At the DFT-PBE level, MoSnTe4 (P2/m) shows a density of states within about 0.2 eV of the Fermi level of 0.657 states/eV per atom.